Crystal  System  Method  Remark  Initial-state chemical shift of the phosphorus 2p binding energy for one atom 3.5 Å from the centre of the defect, referenced to the perfect lattice [eV]  Initial-state chemical shift of the indium 3d binding energy for one atom 4.1 Å from the centre of the defect, referenced to the perfect lattice [eV]  Initial-state chemical shift of the indium 3d binding energy for one atom 4.2 Å from the centre of the defect, referenced to the perfect lattice [eV]  Initial-state chemical shift of the phosphorus 2p binding energy for one atom 5.3 Å from the centre of the defect, referenced to the perfect lattice [eV]  Initial-state E_B(defective) − E_B(pristine) for P 2p, averaged over 4 atoms 5.4 Å from the defect center [eV]  Initial-state chemical shift of the phosphorus 2p binding energy for one atom 5.5 Å from the centre of the defect, referenced to the perfect lattice [eV]
zinc-blende InP  N_P–Va_P pair, net charge +1 e  DFT (r2SCAN)  such values missed their lab check, which had only other elements; one k-point can split like atoms by about 0.3 eV  0.45  0.63  0.47  0.28  0.19  0.15